Simulation summary

## Al6N2P3As (Cm)
hybrid DFT (HSE06) results
theoretical bandgap: 1.2 eV

## aluminium niobate (P2/c, No. 13), (001) surface, 7.3 Å film
DFT (LDA) results
theoretical bandgap: 2.7 eV

## Ag1 O2 Sr1 (C2/m, No. 12)
N12-SX results
theoretical bandgap: 1.6 eV

## Al1 Ga2 In3 N6 (P1, No. 1)
evGW@r2SCAN results
theoretical bandgap: 1.7 eV

## C2 Mo1 Si1 (R3m, No. 160), (112̄0) surface, 6.2 Å film
DFT (r2SCAN) results
theoretical bandgap: 0.0 eV

## As4 Hg1 In4 Se1 (R3m, No. 160)
HISS results
theoretical bandgap: 0.6 eV

## Mg4Ag5Zn (P4/mmm), (110) surface, 9.2 Å film
HSE12 results
theoretical bandgap: 0.0 eV

## Al1 In2 P1 Sb2 (I4̄m2, No. 119), (100) surface, 8.8 Å film
DFT (r2SCAN) results
theoretical bandgap: 1.1 eV